Computed values

compound  case  theory  remark  apparent activation energy relative to the separated reactants [eV]  activation barrier from the adsorbed state [eV]
a-SiO2 with an OH site density of 4.1 sites/nm²  reaction [C8H11O2Si]* + Ru(tmm)(CO)3 → [C8H11O2Si]Ru(tmm)(CO)2* + CO (Ru(tmm)(CO)3 = tricarbonyl(trimethylenemethane)ruthenium) at a full inhibitor layer of trimethoxy(phenyl)silane (bound by SiPh(OMe)3 + H* → SiC8H11O2* + CH4O; 2.1 per nm²), less one molecule per cell,, 1.45 nm² periodic slab model  rev-vdW-DF2//r2SCAN+rVV10  not checked against measurements; an unconfirmed saddle; one patch of a glass that a learned potential made; the reference layer relaxed to a lower form; the slab has a lower form  1.68  2.36